DFT results

* sodium aluminum hexafluoride (Na3AlF6) (space group I4/mmm), under 15 GPa: DD-PBE0 calculated Eg 12.2 eV
* In3NiMn2 (space group P4/mmm): DFT (r2SCAN) net magnetization 1.2 μ_B/atom